monoclinic CsNaHgS2 in C2/m, monoclinic, neutral missing Na atom, 30-site supercell; LDA (remark: doubtful: the moment doesn't fit the electron count, so bands are partly filled on this k-mesh); total spin magnetic moment of the cell: 0.844 μ_B; max. atomic spin moment ms: 0.185 μ_B
stishovite (SiO2), As incorporated on the Si sublattice, on 1 of 8 sublattice sites; r²SCAN+D3(BJ)-ATM (remark: doubtful); total spin magnetic moment of the cell: 0.500 μ_B; max. atomic spin moment ms: 0.140 μ_B
tilasite (CaMgAsO4F), P incorporated on the O sublattice (3-fold site), 12.5% P doping; r²SCAN; total spin magnetic moment of the cell: 1 μ_B; max. atomic spin moment ms: 0.406 μ_B
tetragonal Al4PAs3 in I-42m, tetragonal, Ge incorporated on the P sublattice, on 1 of 5 sublattice sites; DD-RSH-CAM (remark: doubtful); total spin magnetic moment of the cell: 1 μ_B; max. atomic spin moment ms: 0.143 μ_B
rhombohedral BaMnS2O8 in R-3, rhombohedral, neutral Cu at an interstitial site, 36-site supercell; AK13; total spin magnetic moment of the cell: 14 μ_B; max. atomic spin moment ms: 4.691 μ_B
monoclinic ScBi2S4Br in C2/m, monoclinic, neutral missing Bi atom, 48-site supercell; PBEsol+SOC; total spin magnetic moment of the cell: 1.002 μ_B; largest absolute orbital contribution to an atom's magnetic moment: 0.003 μ_B
triclinic Y6NiI10 in P-1, triclinic, Ti incorporated on the Y sublattice (site 1 of 3), on 1 of 12 sublattice sites; PBEsol; total spin magnetic moment of the cell: 1 μ_B; max. atomic spin moment ms: 0.769 μ_B
MgVO2 in C2/m, Y substituting for Mg, 1 in 8; B3PW91 (remark: doubtful); total spin magnetic moment of the cell: 0.250 μ_B; max. atomic spin moment ms: 2.563 μ_B
monoclinic Hg2PCl2 in C2/m, monoclinic, Ag incorporated on the Hg sublattice (next to 1 Cl and 1 P), on 1 of 12 sublattice sites; r²SCAN+D4; total spin magnetic moment of the cell: 1 μ_B; max. atomic spin moment ms: 0.283 μ_B
K2YScTe4 in P2/m, neutral Y vacancy, 32-atom cell; r²SCAN0 (remark: doubtful); total spin magnetic moment of the cell: 1 μ_B
rhombohedral Sc2CdSnO6 in R3, rhombohedral, neutral missing Sc atom (site 1 of 2), 40-site supercell; LMBJ; total spin magnetic moment of the cell: 3 μ_B; max. atomic spin moment ms: 0.758 μ_B
monoclinic Pb8S5Se3 in Cm, monoclinic, Sb incorporated on the Se sublattice (site 3 of 3), 16.7% Sb doping; LDA (remark: doubtful); total spin magnetic moment of the cell: 0.133 μ_B; max. atomic spin moment ms: 0.049 μ_B